crystal & case & functional & remark & electronic energy of the fourth transition state relative to the separated reactants (H transfer) [kJ/mol] & electronic energy of the product complex relative to the separated reactants [kJ/mol] \\
\hline
SiF$_3$–SbH$_2$ cluster model of Sb-doped silicon with its Si–Sb bond cleaved by OH⁻ in aqueous solution & 1 M etchant, 3 more waters treated explicitly, associative channel & ωB97M-V/SMD//B3LYP-D4 & this method missed its lab check & -85.4 & -216.8 \\